DFT results

Q: What does PBEsol give for the (100) face of tetragonal SrCaTi2O6 [I-42m] (10.8 Å film)?
A: The conduction band minimum below the vacuum level is 3.69 eV.

Q: What does r2SCAN give for the (11-20) face of R8 Si [R-3] (11.7 Å film, hydrogen-capped)?
A: The conduction band minimum below the vacuum level is 3.83 eV.

Task: estimate the HSE06@PBE result for Sb substituting for Se in a sheet of Al2TeSe (1 in 9) (remark: doubtful).
Answer: conduction band minimum below the vacuum level 4.73 eV

Q: What does RPBE give for the (11-20) face of trigonal InGaNAs [P3m1] (3.6 Å film)?
A: The conduction band minimum below the vacuum level is 3.59 eV.

Q: What does LDA give for a 2D sheet of hexagonal MoPBr [P63mc] (1 layer) (remark: doubtful)?
A: The conduction band minimum below the vacuum level is 6.01 eV.

Q: What does rev-vdW-DF2 give for the (11-20) surface of AlGa2As3 [P3m1] (10.0 Å film)?
A: The conduction band minimum below the vacuum level is 4.42 eV.

Q: What does HSE06@PBE give for a 2D sheet of rhombohedral ZnCl2 [R-3m] (4 layers)?
A: The conduction band minimum below the vacuum level is 3.09 eV.

Task: estimate the RPBE result for the (11-20) surface of Li2FCl [P3m1] (14.2 Å film).
Answer: conduction band minimum below the vacuum level 1.66 eV

Task: estimate the rev-vdW-DF2 result for a 2D sheet of monoclinic HfZrSn2S8 [Pm] (1 layer).
Answer: conduction band minimum below the vacuum level 5.50 eV

Task: estimate the PBE+D3 result for the (11-20) face of trigonal In2NP [P3m1] (7.8 Å film).
Answer: conduction band minimum below the vacuum level 4.69 eV

Task: estimate the rev-vdW-DF2 result for a sheet of Ge2SSe [Pmc21] (2 layers).
Answer: conduction band minimum below the vacuum level 3.71 eV

Task: estimate the r²SCAN+D3(BJ)-ATM result for a 2D sheet of Y2Te2Se.
Answer: conduction band minimum below the vacuum level 4.93 eV

Task: estimate the PBE0@PBE result for the (100) face of monoclinic Li3GaAl2O6 [C2/m] (8.7 Å film).
Answer: conduction band minimum below the vacuum level 1.88 eV

Q: What does HSE06@PBE give for the (010) face of orthorhombic Ta2O5 [Pmmn] (13.1 Å film)?
A: The conduction band minimum below the vacuum level is 3.95 eV.
In experiments on Ta2O5 (phase not stated), the electron affinity is 3.3 eV.

Task: estimate the HSE06@PBE result for the (100) face of orthorhombic Li2AgSb [Cmcm] (8.1 Å film).
Answer: conduction band minimum below the vacuum level 2.96 eV

Task: estimate the PBE result for the (10-10) face of hexagonal MgTe [P6422] (14.2 Å film).
Answer: conduction band minimum below the vacuum level 4.05 eV

Q: What does HSE06@PBE give for the (11-20) face of trigonal ordered Mg0.5Cd0.5Te [P3m1] (4.5 Å film)?
A: The conduction band minimum below the vacuum level is 2.85 eV.

Task: estimate the r2SCAN result for a 2D sheet of rhombohedral ZrSSe [R3m] (3 layers) (remark: doubtful).
Answer: conduction band minimum below the vacuum level 6.07 eV

Task: estimate the PBEsol result for a (0001) thin film of Al2O3 (about 9 Å thick, with In for the outermost Al).
Answer: conduction band minimum below the vacuum level 2.49 eV

Q: What does PBEsol give for the (010) surface of Al2B3P5 [Cm] (6.8 Å film)?
A: The conduction band minimum below the vacuum level is 4.80 eV.

Task: estimate the HSE06@PBE result for a 2D sheet of beta-GaS [P63/mmc] (3 layers).
Answer: conduction band minimum below the vacuum level 3.72 eV

Task: estimate the PW91 result for the (100) face of tetragonal In3P2Sb [I-4m2] (6.5 Å film).
Answer: conduction band minimum below the vacuum level 4.60 eV

Q: What does PBE give for the (010) surface of SnSiO4 [Cmmm] (6.5 Å film)?
A: The conduction band minimum below the vacuum level is 5.98 eV.

Q: What does HSE06@PBE give for a 2D sheet of ordered InSe0.5S0.5 (remark: doubtful)?
A: The conduction band minimum below the vacuum level is 4.29 eV.